Simulation summary

r2SCAN run on orthorhombic As5Co2Ge (#44), ISPIN = 1 finished: mass density = 6.75 g/cc, E_coh per atom = 3.62 eV/atom, DOS at EF = 0.215 per eV per atom
r²SCAN+rVV10 run on Mg3HgSe4 (P-43m), interstitial Ag (remark: may include the filling of a band) finished: interstitial silver binding energy = -1.80 eV
r2SCAN run on orthorhombic AsPd30Zn4 (#38), C(i) center finished: interstitial carbon binding energy = 0.05 eV, change in cell volume induced by one extra carbon atom = 6.7 Å3, total magnetic moment of the cell with one extra C atom relative to the pristine cell = -3.28 μB
HSE06 run on orthorhombic Bi2O6Te (#41) finished: theoretical band gap = 2.86 eV
r2SCAN run on HfFeSi (Pnma), no spin finished: mass density = 10.17 g/cc, E_coh per atom = 5.89 eV/atom, DOS at EF = 0.244 per eV per atom
r²SCAN+rVV10 run on (001)-oriented monoclinic C5Cs surface (#12) finished: vacuum work function = 2.34 eV
r²SCAN+U+rVV10 run on (001)-oriented triclinic copper(II) chromate surface (#2) finished: ionisation energy = 7.97 eV
a search for surface states (r²SCAN+rVV10) run on orthorhombic Be2MgSe3 (#44) (remark: may differ on a face or cut of like energy) finished: theoretical part of the energy gap Eg taken up by surface states = 0.11 eV, theoretical energy by which filled surface states extend into the bandgap = 0.00 eV, theoretical intrusion of empty surface bands into the bulk gap = 0.11 eV
r2SCAN run on In8Ge6O21(BO3)(PO4) (P1), (-111) surface finished: surface energy per unit area = 1.09 J/m^2
r2SCAN run on B2 YRh (Pm-3m), (110) surface finished: ΔE_ads of undissociated N2 at the r²SCAN level = -0.54 eV
r²SCAN+rVV10 run on monoclinic O8RbTaV2 (#13) finished: mass density = 5.38 g/cc, decomposition energy ΔEd (compound minus competing phases) = 63 meV/atom, E_coh per atom = 6.17 eV/atom
r2SCAN run on monoclinic Co2Ge3Ni (#12) finished: net magnetic moment μ = 0.00 μ_B/atom
derived from HSE06, and from the study of self-trapping (r²SCAN, with the carrier's self-interaction removed), with any spin-orbit correction run on Y2TeO6 (P212121) finished: theoretical band gap (including any spin-orbit correction) minus the self-trapped electron level depth = 2.97 eV
r²SCAN+rVV10 run on orthorhombic thallium tungstate (#20) finished: atomic volume = 18.9 Å^3/atom
PBEsol run on tetragonal Pt4Sb (#87) finished: net magnetic moment μ = 0.00 μ_B/atom
r²SCAN+rVV10 run on LiPtSc6I12 (R-3), (31-42) surface (remark: may be polar) finished: surface energy per unit area = 0.27 J/m^2
r²SCAN+rVV10 run on (010)-oriented orthorhombic HfN2Ra surface (#64) (remark: the crystal distorts in a learned potential) finished: semilocal EA = 0.55 eV, semilocal ionisation potential IP = E_vac − EV = 1.74 eV
PBEsol run on monoclinic Mg17N24Ta8 (#12) finished: mass density = 7.12 g/cc, decomposition energy ΔEd (compound minus competing phases) = 116 meV/atom, DOS at EF = 0.13 per eV per atom
r2SCAN run on (111)-oriented tetragonal Co2FeTi surface (#123) finished: vacuum work function = 4.48 eV
a search for surface states (r²SCAN) run on GaAl3O6 (P-1) finished: theoretical part of the energy gap Eg taken up by surface states = 0.23 eV, theoretical energy by which filled surface states extend into the bandgap = 0.00 eV, theoretical intrusion of empty surface bands into the bulk gap = 0.23 eV
r2SCAN run on trigonal Al2FeOs2Ti (#164) finished: E_f = -0.51 eV/atom
DD-r²SCANH with spin-orbit coupling run on orthorhombic Ge7HfO16 (#69) finished: theoretical band gap = 4.81 eV
r2SCAN run on tetragonal HfN2Tm (#141) finished: atomic volume = 12.4 Å^3/atom
r2SCAN run on Co3Ni (P63/mmc), dilute Cu solute finished: enthalpy of solution of Cu = 0.27 eV, ΔH_sol(Cu) at saturation = 0.27 eV, Cu solute misfit volume ΔV = 1.3 Å3, change in heat of solution ΔH_sol on going from the elemental reference to saturation = 0.00 eV